compound, space group, system, theory, remark, ordinary weak-field Hall coefficient at 295 K (negative if electron-like) (field along a) [×10⁻¹⁰ m³/C], ordinary weak-field Hall coefficient at 295 K (negative if electron-like) (field along b) [×10⁻¹⁰ m³/C], ordinary weak-field Hall coefficient at 295 K (negative if electron-like) (field along c) [×10⁻¹⁰ m³/C], ordinary weak-field Hall coefficient at 295 K (negative if electron-like) (averaged over directions) [×10⁻¹⁰ m³/C]
SrAg, No. 62, "r2SCAN-relaxed structure, b < c < a", PBEsol + Boltzmann transport with a constant relaxation time, the same calculation in r2SCAN missed its lab check on Hall coefficients for a constant mean free path, 3.30, -2.17, 1.83, 0.987